DFT results

ordered MgTe₀.₂Se₀.₈ (Immm, #71), biaxial ε_∥ = +1%, (100) plane / vdW-DF / hole effective mass m_h* harmonically averaged over directions: 0.438 m0
Ac₂HfN₂Se₂ (I4/mmm, #139) / PBEsol / hole effective mass m_h* harmonically averaged over directions: 0.322 m0 / isotropic shear modulus μ (Hill approximation): 61.82 GPa / aggregate Young's modulus Y (VRH): 154.6 GPa / elastic stiffness c11: 237.5 GPa / elastic stiffness c12: 103.8 GPa
BaAsO₃ (Fm3̄m, #225) / v2-sregTM (remark: doubtful) / hole effective mass m_h* harmonically averaged over directions: 0.661 m0
SnTiO3 (Amm2) / PBEsol / hole effective mass m_h* harmonically averaged over directions: 0.435 m0
Rb2Ag2HfSe4 (C222) / rMS-RPBEl / hole effective mass m_h* harmonically averaged over directions: 0.738 m0
ordered Sn₀.₅Si₁.₅O₃ (R3, #146), lattice parameters set to SnGe₃O₆ values / rev-vdW-DF2 (remark: doubtful: two programs disagree under rev-vdW-DF2) / hole effective mass m_h* harmonically averaged over directions: 0.726 m0
GdOH (R3̄m, #166), +3% biaxial strain parallel to (0001), zero out-of-plane strain / PBEsol+SOC / hole effective mass m_h* harmonically averaged over directions: 0.782 m0 / highest spin moment of any atom: 6.737 μ_B / maximum on-site orbital magnetic moment (absolute value): 0.019 μ_B
Cs₃AuGe₄ (Pmmn, #59) / LDA (remark: doubtful) / hole effective mass m_h* harmonically averaged over directions: 0.399 m0
calcite-type MnCO₃, uniaxial [0001] strain of -1% / LDA (remark: doubtful) / hole effective mass m_h* harmonically averaged over directions: 2.847 m0
C₉H₅N (P1̄, #2), +1.5% biaxial strain parallel to (001), zero out-of-plane strain / r²SCAN+D3(BJ) (remark: doubtful: a control may not isolate what it is meant to, or may not be quite as described) / hole effective mass m_h* harmonically averaged over directions: 3.206 m0 / E_strain: 0.307 meV per atom / average in-plane normal stress (+ tensile, − compressive): 0.291 GPa
YAuO₂ (P6₃/mmc, #194), uniaxial [112̄0] strain of -1.5% / SCAN / hole effective mass m_h* harmonically averaged over directions: 0.704 m0 / E_strain: 1.647 meV per atom / stress along the uniaxial loading direction (positive for tension): -2.096 GPa
C4H4O2 (P21) / r²SCAN+D3(BJ)-ATM (remark: doubtful) / hole effective mass m_h* harmonically averaged over directions: 3.031 m0